Computed values

Crystal & Symmetry & Method & Remark & Result \\
\hline
Sn2Al3Zn3Li12 & R3m, rhombohedral & r2SCAN & - & magnetic moment 0.0 μB per atom \\
Bi2InS4Cl & C2/m & HSE06 & - & calculated min. direct gap 2.41 eV \\
PtCaGe & I41md, tetragonal & PBEsol, harmonic & - & lowest Γ-point optical phonon frequency (PBEsol, negative if imaginary) 49 cm⁻¹; PBEsol wavenumber of the highest mode at q = 0 with no LO-TO correction 260 cm⁻¹; lowest cell-doubling zone-boundary phonon frequency from PBEsol (imaginary frequencies given as negative) 33 cm⁻¹; PBEsol frequency of the most unstable phonon mode (negative, or 0 if no mode is unstable) 0 cm⁻¹; highest phonon frequency calculated with PBEsol 260 cm⁻¹; centroid of the PBEsol phonon density of states 138 cm⁻¹ \\
Zn2TlSbTe4 & P-3m1, trigonal & r2SCAN+rVV10 & without LO-TO splitting & top zone-centre optical mode 194 cm⁻¹ \\
CdGa2SiN4 & I-42m & HSE06 & - & enthalpy of formation -0.5 eV/atom \\
GaAl2 & R-3m & r2SCAN & - & electrical resistivity of a square nanowire 8 nm wide at 300 K (r2SCAN) 10.1 uOhm cm \\
SnOsZrLi & F-43m, cubic & a learned potential, which relaxed it where DFT didn't & - & MLFF-relaxed volume 17.28 Å³ per atom; formation energy from geometry optimization with a machine learning interatomic potential alone -0.111 eV/atom; MLIP E_hull (MLIP-relaxed structure) 377 meV/atom \\
Na2MgTiS4 & Pc & r2SCAN & - & magnetic moment 0.0 μB per atom \\